First-principles data

PbGe3C in No. 44, fixed SnGe3C cell
functional: r²SCAN
average nearest-neighbor distance: 2.271 Å
average nearest-neighbor distance at the 8-coordinate Pb site: 3.082 Å

Mn2Co3Au3 in Pmmm, on the lattice of Mn2Pd3Au3
functional: GGA-PBEsol
average nearest-neighbor distance: 2.715 Å
average nearest-neighbor distance at the 12-coordinate Co site: 2.768 Å

ScVIr6 in P4/mmm, +1.5% shear strain between [100] and [001]
functional: r²SCAN
average nearest-neighbor distance: 2.674 Å
smallest first-neighbour distance of scandium: 2.747 Å
maximum distance from Sc to its first-shell neighbors: 2.804 Å

BaNiO2 in P3121, spins 120° order
functional: GGA-PBEsol
average nearest-neighbor distance: 2.064 Å